Relaxed structures from a DFT study of these cases:
- W on Ga's site with added F near the interface of amorphous HfO2 on amorphous InGaZnO4
- W on Ga's site near the interface of amorphous HfO2 on amorphous InGaZnO4

They can include metastable forms and reference structures, such as a clean host or a free molecule. Learned potentials proposed many of the starting structures, and made any amorphous part.

A periodic cell (Ga19Hf40In20O160WZn20, charge +1), relaxed in HSE06:
260
Lattice="11 0 0 0 11 0 0 0 26.3517" pbc="T T T"
O 7.879 1.066 0.05
O 6.047 8.421 0.096
In 1.705 9.329 0.239
O 4.358 5.731 0.42
O 5.174 0.098 0.464
Ga 0.86 4.338 0.713
O 3.423 8.292 0.652
In 9.544 2.14 0.894
O 10.386 5.613 0.882
Zn 5.215 2.032 0.995
O 0.185 7.981 1.12
O 7.661 9.787 1.504
Zn 6.976 7.498 1.57
O 7.184 5.426 1.676
In 4.833 9.575 1.8
In 1.877 1.047 1.907
In 9.696 9.542 1.871
O 0.736 10.301 1.855
O 0.764 2.85 1.988
O 1.841 5.376 1.968
Zn 7.262 0.594 2.055
O 3.639 2.162 2.201
Ga 8.996 5.516 2.225
In 3.622 6.618 2.174
O 8.772 7.452 2.317
O 6.594 2.418 2.365
Ga 0.641 6.769 2.456
O 9.233 3.672 2.63
O 9.245 0.891 2.659
O 5.344 7.753 2.751
O 3.2 10.46 2.8
Zn 2.939 3.794 2.886
Zn 6.181 4.218 2.88
O 1.979 7.828 3.106
O 5.852 10.84 3.389
O 4.502 4.909 3.453
O 10.461 5.93 3.629
Ga 1.643 9.621 3.554
Zn 4.239 0.939 3.698
Zn 8.14 2.448 3.807
In 0.095 3.847 3.786
O 10.274 9.3 3.928
O 1.2 0.615 4.092
O 7.668 5.98 4.53
In 9.109 7.601 4.522
In 10.188 0.361 4.603
O 1.987 4.032 4.579
In 5.798 7.154 4.689
Ga 6.821 10.369 4.85
O 6.796 3.262 5.035
O 3.692 6.852 4.953
O 7.261 8.636 4.992
O 8.169 0.669 5.211
O 10.24 2.647 5.217
O 3.743 1.702 5.396
O 2.106 9.467 5.39
In 3.632 4.848 5.522
Ga 7.269 4.804 5.89
Zn 5.441 2.163 6.048
In 2.012 0.615 6.061
Ga 3.004 8.053 6.105
O 5.953 0.103 6.317
O 5.639 5.602 6.281
O 9.904 7.493 6.468
O 10.983 10.692 6.524
O 4.736 8.507 6.735
Zn 0.357 8.761 6.85
Ga 7.761 1.033 7.039
Ga 10.677 3.08 6.954
O 8.316 4.902 7.412
O 1.835 7.476 7.389
Ga 4.803 10.193 7.442
O 3.283 4.516 7.545
O 0.053 4.79 7.518
O 1.021 1.916 7.584
Ga 9.723 6.125 7.635
Zn 5.579 6.991 7.646
O 6.501 2.277 7.692
O 3.06 10.717 7.713
O 9.229 2.185 7.762
O 8.446 10.632 7.996
Zn 1.749 5.645 8.068
In 10.393 0.372 8.423
O 7.21 7.304 8.632
In 7.875 3.45 8.933
O 0.513 9.485 9.016
O 5.694 10.461 9.008
Zn 2.119 2.179 9.101
In 7.428 9.255 9.103
Ga 4.225 4.495 9.196
O 4.629 6.371 9.211
Ga 2.321 9.929 9.256
Zn 5.576 1.415 9.425
O 10.125 6.78 9.364
O 3.992 2.661 9.518
O 3.703 8.877 9.867
O 6.157 4.423 10.014
O 2.475 5.415 10.083
O 2.243 0.409 10.313
O 7.268 1.927 10.263
O 10.183 0.993 10.369
Ga 10.611 8.461 10.359
In 6.429 6.511 10.461
Ga 3.393 7.087 10.475
O 8.951 9.441 10.568
O 9.032 4.021 10.663
Ga 9.705 5.736 10.826
O 1.449 2.741 10.882
O 6.389 8.727 11.016
Ga 4.861 9.861 11.055
In 8.41 0.593 11.291
O 5.115 0.673 11.311
O 1.945 7.918 11.349
Zn 0.734 0.824 11.508
In 3.461 1.844 11.56
Ga 1.746 4.396 11.575
O 8.224 6.51 11.623
Zn 6.796 3.293 11.693
O 0.099 5.256 11.92
O 4.682 6.682 11.87
O 3.514 3.913 12.13
In 8.126 8.557 12.35
In 9.793 3.211 12.492
O 4.203 9.422 12.735
O 0.509 10.003 12.713
W 0.91 8.232 12.774
O 7.924 2.11 12.885
Ga 4.539 5.167 12.877
O 10.769 1.538 13.147
O 8.21 10.533 13.054
O 6.237 4.478 13.168
O 2.647 1.025 13.279
Zn 5.349 8.117 13.449
O 1.946 6.634 13.509
O 10.483 7.393 13.521
O 1.19 3.81 13.568
Zn 7.775 5.823 13.74
O 7.12 7.626 13.831
Zn 10.146 10.79 13.928
O 9.395 4.601 13.982
Zn 3.265 10.311 14.114
Hf 0.301 5.527 14.223
Hf 1.438 2.036 14.497
Hf 7.378 1.006 14.657
O 4.268 5.522 14.689
O 1.764 8.781 14.665
O 5.623 2.266 15.108
Hf 2.954 7.112 15.304
O 4.635 8.215 15.303
Hf 5.668 4.246 15.424
O 8.894 10.922 15.447
O 0.597 0.29 15.477
O 8.393 2.39 15.727
O 7.345 5.214 15.668
O 6.022 10.825 15.697
O 2.856 2.593 15.849
O 0.065 2.804 15.9
O 1.676 5.562 15.887
O 10.223 5.972 15.927
O 3.256 10.736 16.004
Hf 9.15 4.272 16.236
Hf 4.487 1.232 16.535
Hf 9.975 1.176 16.593
Hf 1.257 9.738 16.723
Hf 5.81 9.023 16.758
O 7.483 8.04 16.937
O 2.346 7.85 17.117
O 10.77 8.243 17.136
O 5.382 4.315 17.348
Hf 1.751 3.366 17.48
Hf 0.572 6.398 17.484
O 10.858 4.317 17.675
O 10.48 10.607 17.797
O 5.055 7.408 17.888
O 5.826 1.476 18.025
O 8.278 4.624 17.981
Hf 9.012 8.75 18.143
Hf 6.721 6.115 18.183
O 9.304 1.969 18.31
O 3.453 2.291 18.255
O 2.23 10.261 18.331
O 5.071 9.933 18.467
O 7.941 10.401 18.55
O 1.014 1.97 18.623
O 2.081 5.149 18.572
Hf 3.521 8.504 19.021
Hf 5.196 3.211 19.157
O 8.11 7.191 19.215
Hf 9.814 3.749 19.33
O 10.567 6.137 19.326
Hf 6.299 0.257 19.74
Hf 9.665 0.385 19.653
Hf 2.536 0.842 19.679
O 5.819 5.298 19.716
O 1.644 7.769 19.675
O 9.969 9.023 19.952
O 6.817 2.497 20.164
O 4.537 1.272 20.354
Hf 1.359 5.769 20.394
O 8.619 4.754 20.55
O 0.528 0.172 20.605
O 4.243 7.597 20.649
O 2.989 9.923 20.593
O 0.4 4.033 20.727
O 9.708 2.169 20.756
O 4.162 3.826 20.796
O 8.088 0.172 20.912
Hf 9.236 6.658 20.935
Hf 0.78 9.127 21.036
O 2.259 2.005 21.368
O 5.974 9.92 21.417
Hf 4.652 5.722 21.606
Hf 7.484 3.546 21.746
O 0.144 7.034 21.741
Hf 0.374 2.225 21.881
O 7.907 7.827 21.86
O 2.529 5.938 21.99
Hf 4.174 9.227 22.247
Hf 4.105 2.329 22.321
O 6.495 5.217 22.29
Hf 7.888 9.778 22.383
O 2.069 8.692 22.586
O 10.064 9.562 22.557
O 4.025 0.224 22.832
O 6.135 2.423 22.881
O 8.94 5.646 22.861
O 5.075 7.391 23.079
O 8.682 2.905 23.24
O 4.13 4.287 23.209
O 0.599 0.814 23.45
O 0.38 3.385 23.525
Hf 1.519 6.977 23.459
Hf 7.236 6.734 23.564
O 8.5 0.114 24.003
O 7.236 8.772 24.099
O 3.239 2.107 24.287
Hf 9.676 4.416 24.34
Hf 10.384 10.415 24.368
O 3.955 9.269 24.487
O 6.108 0.316 24.571
Hf 7.295 1.998 24.577
O 0.081 6.023 24.585
O 2.943 6.352 24.692
Hf 4.111 0.238 24.863
O 5.878 5.856 24.883
O 0.612 8.629 24.884
Hf 1.188 2.06 25.002
Hf 3.981 4.365 25.174
O 8.481 6.359 25.254
Hf 4.569 7.433 25.31
O 8.217 3.614 25.583
O 5.543 3.085 25.733
Hf 7.274 10.03 25.774
O 10.784 0.8 25.912
O 10.72 3.336 25.933
Hf 10.147 7.276 25.856
O 9.296 9.244 25.872
O 2.238 3.694 25.993
O 2.366 0.38 26.112
Zn 6.838 4.827 26.23

A periodic cell (Ga19Hf40In20O160WZn20, charge +2, net moment 1 μB), relaxed in HSE06:
260
Lattice="11 0 0 0 11 0 0 0 26.3517" pbc="T T T"
O 7.966 1.089 0.052
O 6.075 8.437 0.133
In 1.712 9.315 0.304
O 5.184 0.146 0.546
O 4.371 5.787 0.463
Ga 0.8 4.341 0.733
O 3.443 8.301 0.709
O 10.325 5.595 0.859
In 9.621 2.093 0.979
Zn 5.195 2.09 1.09
O 0.167 7.962 1.145
O 7.667 9.819 1.508
Zn 6.947 7.471 1.614
O 7.17 5.417 1.662
In 9.682 9.528 1.908
In 4.841 9.593 1.86
O 0.716 10.295 1.881
Zn 7.256 0.626 2.046
In 1.862 1.042 1.954
O 0.697 2.831 1.99
O 1.803 5.376 1.985
Ga 8.974 5.512 2.227
O 3.601 2.167 2.26
In 3.613 6.627 2.253
O 8.749 7.456 2.33
O 6.601 2.431 2.423
Ga 0.63 6.779 2.496
O 9.247 0.85 2.681
O 9.208 3.672 2.661
O 5.346 7.768 2.796
O 3.18 10.446 2.844
Zn 2.918 3.805 2.921
Zn 6.185 4.248 2.938
O 1.963 7.838 3.133
O 5.834 10.861 3.402
O 4.474 4.914 3.468
O 10.43 5.937 3.636
Ga 1.597 9.63 3.587
Zn 4.205 0.928 3.744
In 0.074 3.866 3.804
Zn 8.106 2.478 3.873
O 10.286 9.291 3.954
O 1.187 0.633 4.097
In 9.083 7.608 4.542
In 10.156 0.393 4.593
O 1.959 4.059 4.603
O 7.614 6.019 4.554
In 5.781 7.224 4.767
O 3.679 6.879 4.94
Ga 6.806 10.407 4.863
O 6.73 3.332 5.046
O 7.264 8.683 5.012
O 8.122 0.727 5.215
O 10.204 2.669 5.215
O 3.699 1.709 5.423
O 2.032 9.467 5.428
In 3.603 4.885 5.544
Ga 7.225 4.855 5.927
In 1.966 0.643 6.087
Zn 5.387 2.211 6.055
Ga 2.969 8.055 6.111
O 5.913 0.122 6.329
O 5.594 5.644 6.343
O 9.884 7.513 6.485
O 10.919 10.755 6.462
O 4.697 8.523 6.744
Zn 0.355 8.8 6.747
Ga 10.645 3.101 6.952
Ga 7.673 1.043 7.052
O 1.792 7.446 7.349
O 8.323 4.921 7.404
O 0.056 4.796 7.524
Ga 4.764 10.218 7.452
O 0.987 1.944 7.594
O 3.293 4.525 7.574
Ga 9.739 6.124 7.63
O 9.175 2.202 7.727
O 6.429 2.308 7.692
Zn 5.465 7.015 7.739
O 3.022 10.72 7.735
O 8.349 10.642 8.01
Zn 1.748 5.67 8.142
In 10.311 0.395 8.348
O 7.112 7.32 8.661
O 0.484 9.553 8.8
In 7.845 3.447 8.903
Zn 2.107 2.282 9.092
Ga 4.417 4.477 9.091
O 5.586 10.448 9.06
In 7.368 9.262 9.168
O 4.495 6.373 9.311
Ga 2.25 9.988 9.291
O 10.108 6.747 9.399
Zn 5.483 1.418 9.496
O 3.962 2.738 9.566
O 6.177 4.504 9.905
Ga 10.618 8.482 10.037
O 2.132 5.71 10.137
O 3.489 8.872 10.07
O 7.186 1.942 10.248
O 2.131 0.497 10.293
O 10.066 0.952 10.291
In 6.348 6.606 10.532
O 9.004 9.231 10.496
Ga 3.241 7.108 10.594
O 8.863 4.012 10.695
Ga 9.563 5.709 10.849
O 1.415 2.876 10.869
O 6.328 8.751 11.04
Ga 4.819 9.896 11.105
O 1.047 8.254 11.178
O 4.944 0.724 11.331
In 8.361 0.653 11.322
Zn 0.63 1.015 11.379
Ga 1.673 4.576 11.547
Zn 6.918 3.406 11.633
In 3.349 1.947 11.655
O 8.155 6.562 11.659
O 10.906 5.097 11.946
O 4.59 6.695 11.954
O 3.386 4.025 12.182
In 8.317 8.626 12.496
In 9.816 3.266 12.598
O 10.342 9.572 12.702
O 4.099 9.444 12.751
O 7.984 2.16 12.851
O 7.543 10.588 12.866
O 10.727 1.452 13.033
Ga 4.501 5.171 12.988
O 1.816 6.596 13.033
O 6.25 4.48 13.14
W 0.787 8.277 13.087
O 2.469 1.066 13.332
Zn 5.299 8.151 13.398
O 10.289 7.288 13.528
O 0.997 3.77 13.729
Zn 7.749 5.935 13.783
O 7.076 7.715 13.878
O 9.278 4.691 14.014
Zn 10.114 10.852 14.018
Zn 3.25 10.388 14.123
Hf 0.368 5.627 14.178
Hf 7.089 0.924 14.414
O 1.565 9.061 14.52
Hf 1.231 1.994 14.593
O 5.284 1.99 14.695
O 4.467 5.295 14.83
Hf 5.964 3.838 15.296
O 4.544 8.229 15.272
O 8.643 10.984 15.301
O 0.424 0.235 15.547
O 10.39 2.526 15.607
O 7.686 2.619 15.577
O 1.819 5.896 15.728
O 5.923 10.764 15.732
O 7.293 5.27 15.897
O 10.278 5.893 15.928
O 2.514 2.518 16.031
O 3.146 10.802 16.022
Hf 9.191 4.139 16.073
Hf 3.721 6.682 16.128
Hf 4.482 1.277 16.528
Hf 9.72 0.948 16.648
Hf 5.888 8.964 16.687
Hf 1.374 9.784 16.783
O 5.007 3.423 16.96
O 7.63 8.117 16.951
O 10.879 8.234 17.128
O 2.519 7.97 17.261
Hf 0.63 6.335 17.357
O 5.207 6.979 17.437
O 0.175 4.136 17.453
Hf 2.031 3.352 17.785
O 8.673 4.625 17.918
Hf 7.167 6.039 17.906
O 10.624 10.604 17.861
O 5.838 1.185 18.061
Hf 9.174 8.78 18.174
O 9.384 1.983 18.303
O 3.498 2.039 18.408
O 2.296 5.293 18.437
O 2.315 10.309 18.434
O 5.232 9.531 18.515
O 8.14 10.509 18.48
O 1.068 2.121 18.988
O 6.138 4.865 19.027
Hf 5.358 3.026 19.1
Hf 3.45 8.512 19.115
Hf 10.146 3.73 19.241
O 8.336 7.153 19.165
O 10.768 6.025 19.262
Hf 9.776 0.426 19.717
O 1.534 7.955 19.744
Hf 6.399 0.155 19.791
Hf 2.632 0.79 19.84
O 9.979 9.12 20.015
O 6.95 2.333 20.171
O 3.829 6.865 20.244
O 8.8 4.649 20.446
Hf 1.624 5.964 20.351
O 4.671 1.173 20.468
O 0.641 0.151 20.7
O 0.646 4.137 20.727
O 3.245 9.843 20.67
O 9.848 2.213 20.756
O 4.4 3.793 20.776
O 8.181 0.103 20.941
Hf 9.357 6.525 20.896
Hf 0.694 9.147 21.195
O 2.406 1.999 21.505
O 6.048 9.816 21.457
Hf 7.637 3.517 21.674
O 0.188 7.026 21.746
Hf 4.548 5.628 21.775
O 8.055 7.752 21.846
Hf 0.508 2.365 21.887
O 6.529 5.218 22.093
O 2.461 5.803 22.166
Hf 4.25 2.317 22.375
Hf 4.237 9.334 22.434
Hf 7.973 9.685 22.39
O 2.147 8.68 22.631
O 10.137 9.502 22.633
O 8.93 5.511 22.788
O 4.137 0.264 22.95
O 6.273 2.453 22.902
O 5.043 7.399 22.907
O 8.843 2.827 23.177
O 4.167 4.238 23.271
O 0.619 0.85 23.475
Hf 7.251 6.68 23.488
Hf 1.529 6.968 23.514
O 0.478 3.437 23.567
O 8.547 0.07 24.001
O 7.206 8.733 24.07
Hf 9.696 4.407 24.329
O 3.293 2.117 24.379
Hf 10.446 10.432 24.427
Hf 7.469 1.931 24.512
O 6.16 0.347 24.647
O 0.081 6.028 24.604
O 4.028 9.306 24.581
O 2.971 6.383 24.738
O 5.864 5.903 24.841
O 0.636 8.643 24.934
Hf 4.162 0.298 25.011
Hf 1.216 2.063 25.026
O 8.502 6.375 25.152
Hf 3.938 4.385 25.255
O 8.136 3.663 25.424
Hf 4.592 7.447 25.403
Hf 7.311 10.014 25.786
O 5.454 3.192 25.89
O 10.675 3.303 25.937
Hf 10.132 7.274 25.863
O 9.299 9.238 25.87
O 10.841 0.774 25.954
O 2.201 3.72 26.04
O 2.39 0.374 26.179
Zn 6.773 4.789 26.224

A periodic cell (Ga19Hf40In20O160WZn20, charge +2, net moment 1 μB), relaxed in HSE06:
260
Lattice="11 0 0 0 11 0 0 0 26.3517" pbc="T T T"
O 7.966 1.129 0.06
O 6.073 8.469 0.127
In 1.715 9.346 0.304
O 4.364 5.825 0.446
O 5.193 0.172 0.543
Ga 0.785 4.356 0.742
O 3.446 8.337 0.701
O 10.316 5.61 0.84
In 9.635 2.093 1
Zn 5.2 2.114 1.091
O 0.172 7.976 1.144
O 7.67 9.838 1.504
O 7.172 5.436 1.638
Zn 6.945 7.49 1.601
In 9.685 9.542 1.912
In 4.85 9.612 1.853
O 0.727 10.305 1.895
In 1.871 1.052 1.963
O 0.694 2.838 1.997
O 1.801 5.388 1.987
Zn 7.263 0.644 2.051
Ga 8.974 5.516 2.214
In 3.612 6.643 2.237
O 3.604 2.181 2.264
O 8.747 7.461 2.318
O 6.595 2.441 2.45
Ga 0.634 6.795 2.497
O 9.254 0.847 2.694
O 9.205 3.681 2.672
O 5.34 7.775 2.792
Zn 2.919 3.825 2.912
Zn 6.198 4.269 2.906
O 3.196 10.458 2.86
O 1.977 7.849 3.122
O 5.847 10.866 3.403
O 4.493 4.916 3.465
O 10.434 5.941 3.625
Ga 1.622 9.632 3.598
Zn 4.23 0.951 3.742
In 0.07 3.868 3.822
Zn 8.111 2.478 3.901
O 10.274 9.28 3.959
O 1.195 0.61 4.117
O 7.614 5.982 4.532
In 9.068 7.593 4.523
In 10.16 0.366 4.61
O 1.964 4.044 4.596
In 5.758 7.202 4.757
O 3.649 6.836 4.943
Ga 6.82 10.383 4.853
O 7.253 8.652 4.991
O 6.743 3.292 5.108
O 8.134 0.694 5.228
O 10.186 2.626 5.201
O 3.711 1.711 5.427
In 3.631 4.839 5.546
O 2.009 9.413 5.453
Ga 7.219 4.846 5.929
In 1.98 0.635 6.089
Zn 5.396 2.177 6.092
Ga 2.957 7.999 6.133
O 5.938 0.085 6.334
O 5.614 5.674 6.345
O 9.892 7.466 6.455
O 10.933 10.738 6.496
O 4.698 8.487 6.717
Zn 0.336 8.774 6.716
Ga 10.61 3.014 6.949
Ga 7.697 0.974 7.073
O 0.056 4.727 7.397
O 8.274 4.923 7.447
O 1.791 7.388 7.394
Ga 4.81 10.159 7.436
O 0.968 1.896 7.618
O 3.296 4.443 7.559
Ga 9.759 6.051 7.566
O 6.431 2.217 7.736
O 3.075 10.729 7.696
O 9.148 2.167 7.772
Zn 5.54 7.037 7.755
Zn 1.735 5.549 8.043
O 8.4 10.54 7.977
In 10.313 0.348 8.405
O 7.097 7.456 8.803
O 0.499 9.463 8.815
In 7.766 3.436 8.936
O 5.614 10.419 9.068
Zn 2.037 2.197 9.152
Ga 4.202 4.488 9.236
Ga 2.255 9.958 9.182
O 4.483 6.401 9.252
O 10.213 6.569 9.328
In 7.591 9.318 9.438
Zn 5.452 1.415 9.454
O 3.911 2.636 9.598
O 3.525 8.827 9.873
O 6.073 4.49 9.972
Ga 10.859 8.209 10.022
O 2.37 5.337 10.087
O 2.124 0.387 10.289
O 7.055 2 10.332
O 10.002 0.846 10.359
In 6.309 6.559 10.535
Ga 3.132 7.058 10.469
O 8.929 3.933 10.665
O 9.308 8.864 10.713
Ga 9.577 5.644 10.812
Ga 4.81 9.849 10.757
O 1.343 2.684 10.941
O 1.362 7.843 11.048
In 8.172 0.534 11.285
O 6.149 8.706 11.315
O 4.932 0.5 11.471
Zn 0.57 0.681 11.453
In 3.332 1.777 11.637
Ga 1.669 4.348 11.605
Zn 6.787 3.349 11.716
O 8.143 6.43 11.654
O 10.989 5.181 11.898
O 4.506 6.7 11.89
O 3.449 3.87 12.136
In 9.801 3.181 12.498
O 3.057 9.229 12.551
O 0.365 9.909 12.642
In 8.702 8.365 12.678
O 7.924 2.073 12.877
Ga 4.407 5.168 12.882
W 1.478 8.489 12.997
O 10.788 1.497 13.091
O 6.173 4.514 13.138
Zn 5.535 8.123 13.135
O 8.257 10.429 13.058
O 2.075 6.693 13.309
O 10.625 7.557 13.316
O 2.68 1.017 13.452
O 1.141 3.882 13.617
Zn 7.708 5.777 13.726
O 9.34 4.638 13.94
O 7.224 7.62 13.914
Zn 10.119 10.795 13.918
Hf 0.323 5.741 14.083
Zn 3.461 10.376 14.265
Hf 1.331 2.062 14.525
Hf 7.312 0.957 14.585
O 4.274 5.409 14.707
O 4.534 8.628 14.734
O 5.518 2.148 14.832
O 1.743 8.772 14.832
Hf 5.677 4.083 15.325
O 0.511 0.265 15.493
O 8.778 10.835 15.463
O 10.664 2.668 15.628
Hf 3.387 7.099 15.581
O 5.938 10.826 15.645
O 1.731 5.891 15.717
O 8.131 2.351 15.769
O 7.292 5.139 15.81
O 10.243 5.984 15.823
O 2.613 2.573 15.984
Hf 9.288 4.163 16.059
O 3.216 10.827 16.139
Hf 5.832 8.95 16.521
Hf 9.808 1.103 16.571
Hf 4.53 1.336 16.557
O 5.05 7.047 16.769
Hf 1.31 9.833 16.799
O 7.572 8.145 16.948
O 4.942 3.514 17.021
O 2.474 7.981 17.234
O 10.821 8.282 17.16
Hf 0.603 6.399 17.348
O 0.134 4.251 17.44
Hf 2.027 3.421 17.723
Hf 7.192 6.09 17.808
O 8.672 4.722 17.862
O 10.553 10.67 17.853
O 5.835 1.253 18.102
Hf 9.102 8.884 18.165
O 9.422 2.049 18.3
O 5.13 9.422 18.308
O 3.483 2.11 18.414
O 2.213 5.302 18.493
O 2.235 10.351 18.467
O 8.054 10.561 18.625
O 6.07 5.021 18.921
O 1.061 2.225 18.952
Hf 5.33 3.137 19.111
O 8.314 7.203 19.125
Hf 3.413 8.568 19.074
Hf 10.152 3.799 19.249
O 10.735 6.072 19.267
Hf 9.769 0.51 19.701
O 1.5 7.994 19.744
Hf 2.623 0.858 19.834
Hf 6.471 0.333 19.883
O 9.937 9.167 20.016
O 6.945 2.452 20.182
O 3.844 6.938 20.211
Hf 1.59 6.008 20.348
O 8.746 4.71 20.386
O 4.661 1.281 20.487
O 3.295 9.916 20.632
O 0.624 0.216 20.693
O 9.845 2.295 20.752
O 4.381 3.886 20.764
O 0.593 4.204 20.777
Hf 9.331 6.574 20.853
O 8.222 0.247 21.036
Hf 0.653 9.196 21.174
O 6.076 9.911 21.443
O 2.388 2.065 21.503
Hf 7.677 3.613 21.724
Hf 4.529 5.716 21.761
O 0.15 7.081 21.751
O 8.054 7.791 21.845
Hf 0.487 2.419 21.907
O 6.505 5.284 22.077
O 2.456 5.881 22.154
Hf 4.243 2.388 22.369
Hf 4.237 9.404 22.402
Hf 7.992 9.733 22.389
O 2.138 8.751 22.597
O 10.135 9.542 22.642
O 8.887 5.473 22.756
O 4.14 0.327 22.942
O 6.284 2.523 22.907
O 5.039 7.473 22.896
O 8.883 2.839 23.192
O 4.153 4.3 23.262
O 0.612 0.891 23.486
Hf 7.244 6.723 23.476
Hf 1.516 7.042 23.498
O 0.491 3.482 23.593
O 8.552 0.098 24.025
O 7.212 8.78 24.063
Hf 9.697 4.446 24.341
O 3.288 2.167 24.38
Hf 10.452 10.466 24.436
Hf 7.484 1.961 24.505
O 6.163 0.391 24.644
O 0.076 6.074 24.583
O 4.021 9.36 24.566
O 2.956 6.441 24.728
O 5.856 5.957 24.825
O 0.641 8.681 24.933
Hf 4.165 0.345 25.005
Hf 1.215 2.095 25.036
O 8.513 6.411 25.119
Hf 3.914 4.427 25.245
O 8.11 3.711 25.399
Hf 4.581 7.498 25.381
Hf 7.312 10.05 25.784
O 5.421 3.242 25.908
O 10.656 3.317 25.946
Hf 10.134 7.306 25.858
O 9.303 9.263 25.876
O 10.853 0.788 25.973
O 2.186 3.757 26.045
O 2.4 0.408 26.186
Zn 6.742 4.822 26.203
